First-principles data

crystal  space group  system  method  remark  result  lab value
monoclinic La₇AgCu₁₆O₃₂  P2, No. 3  -  r²SCAN+U  the magnetic order is undecided  magnetic moment 0.11 μB per atom  -
Mn3C2  R-3c  -  DFT (r2SCAN)  -  compression modulus 241 GPa  -
monoclinic ordered Ac₂Te₀.₅Se₀.₅S₂  P2/m, No. 10  substitutional Br on the S site  a hydrogen-like model (on r²SCAN+rVV10's band mass)  a hydrogen-like estimate  ionisation energy of the Br donor (E_CBM − E_D) from HSE06 0.04 eV; HSE06 trap depth of the deepest defect level, relative to the nearest band edge 0.04 eV  -
orthorhombic Ba₂IrPtSi₂  Cmc2₁, No. 36  (100) slab  DFT (r2SCAN)  -  WF 1.11 eV  -
trigonal InTa₆C₃Se₆  P-31m, No. 162  -  DFT (r2SCAN)  -  cell volume per atom 19.9 Å^3/atom  -
cubic Cu₄Pd₁₂Se₃S₄  I-43m, No. 217  -  DFT (r2SCAN)  -  compression modulus 130 GPa  -
orthorhombic AgAuSc₂O₄  Pbcm, No. 57  -  r²SCAN+rVV10  -  shear modulus 43 GPa; elastic modulus (E) 116 GPa  -
Mn3TiN4  Pm-3m  (100) surface, slab: large  learned potential, on a structure that it relaxed and DFT didn't  -  MLIP adsorption energy of H (MLIP-relaxed structure, no DFT relaxation) -0.45 eV; MLIP adsorption energy of N (MLIP-relaxed structure, no DFT relaxation) 1.50 eV; ΔE_H* − ΔE_N* (ML potential, geometry relaxed by the same potential and not by DFT) -1.95 eV  -
tetragonal YHfSb  I4/mmm, No. 139  -  DFT (r2SCAN)  -  volumetric mass density 8.62 g/cm3; decomposition energy (negative if stable) 100 meV per atom; E_coh 5.18 eV/atom; DOS at the Fermi level 0.86 per eV per atom  -
tetragonal CuCdBeGaTe₄  I-4, No. 82  -  DFT (r2SCAN)  -  cell volume per atom 27.8 Å^3/atom  -
fluorite-type copper dialuminide  -  (110) slab  DFT (r2SCAN)  -  surface energy γ 1.45 J/m2  -
orthorhombic Rb₂ZnSnO₄  C222₁, No. 20  -  hybrid DFT (HSE06)  -  calculated band gap 3.62 eV  -
Sc4Ti4Nb8C12ON4  Cm  no spin  DFT (r2SCAN)  -  cell volume per atom 11.1 Å^3/atom  -
monoclinic ordered Ba₀.₅Sr₀.₅PtO₃  P2₁/m, No. 11  -  DFT (r2SCAN)  -  magnetic moment 0.00 μB per atom  -
orthorhombic NbNi₂Cu₂  Cmcm, No. 63  -  r²SCAN-L  -  cell volume per atom 12.5 Å^3/atom  -
HgBeO2  P-1  -  r²SCAN+rVV10  -  compression modulus 66 GPa  -
orthorhombic Zr₅Ir₃Au₇  Cmcm, No. 63  -  DFT (r2SCAN)  -  cell volume per atom 18.2 Å^3/atom  -
orthorhombic CaBiMgO₂(AsO₄)  Pnma, No. 62  -  PBE0  -  magnetic moment 0.00 μB per atom  -
orthorhombic In₃PS₃  Pmn2₁, No. 31  -  r²SCAN+rVV10  -  volumetric mass density 4.27 g/cm3; decomposition energy (negative if stable) 59 meV per atom; E_coh 3.55 eV/atom  In3PS3 (cubic): density = 4.99 g/cm³
monoclinic CdSnO₂(OH)₂  C2/m, No. 12  -  r²SCAN+rVV10  -  cell volume per atom 11.1 Å^3/atom  -
orthorhombic CsRbS  Pnma, No. 62  -  rev-vdW-DF2  -  formation energy from the elements -1.13 eV/atom  -
tetragonal GdBi₃₁O₁₆Se₃₂  P4mm, No. 99  -  r²SCAN+rVV10  -  volumetric mass density 8.20 g/cm3; decomposition energy (negative if stable) 34 meV per atom; E_coh 3.51 eV/atom  -
orthorhombic ordered Hg₀.₅Cd₀.₅P₂  F222, No. 22  -  r²SCAN+rVV10  -  volumetric mass density 5.48 g/cm3; decomposition energy (negative if stable) 42 meV per atom; E_coh 2.78 eV/atom  -
Ac6PdI10  P-1  (001) surface  DFT (r2SCAN)  -  r2SCAN-calculated energy of nondissociative adsorption of H₂ -0.05 eV  -
hexagonal Ac₃CuSiSe₇  P6₃, No. 173  -  r²SCAN+rVV10  -  hole effective mass in the lightest direction 2.02 m_e; m_h* along the heaviest direction 6.64 m_e; depth of the highest opposite-spin valence state below the valence band maximum 0.00 eV; vertical energy spacing from the valence band edge to the next band below 0.11 eV  -
monoclinic Pd₉Ge₂Si₂Te₄  Cm, No. 8  -  OFR2  -  formation energy from the elements -0.37 eV/atom  -
Bi2Te3O12  P-3m1  element: O  DFT (r2SCAN)  -  O vacancy formation energy E_vac at the surface 2.17 eV  -
tetragonal Zn₃PdO₄  P4₂/mmc, No. 131  -  hybrid DFT (HSE06)  -  calculated direct band gap 2.44 eV; calculated E_gap with SO coupling 1.79 eV  -
monoclinic Mg₁₅Te₄Se₁₁  P2₁, No. 4  -  DFT (r2SCAN)  -  formation energy from the elements -1.35 eV/atom  -
CdSe2  Pnnm  interstitial H  the study of a defect (r²SCAN+rVV10, against HSE06's band edges)  -  energy of formation of the defect with the Fermi energy at the gap centre, in the growth limit that favours it 1.35 eV  -
Li4Ba6Mg2NF17  Cmmm  carriers: holes  hybrid DFT (HSE06)  or more  HSE06 hole effective mass along the heaviest direction 50 m_e  -
In2AsP  I-42d  (110) surface  DFT (r2SCAN)  -  r2SCAN-calculated energy of nondissociative adsorption of CH₄ -0.11 eV  -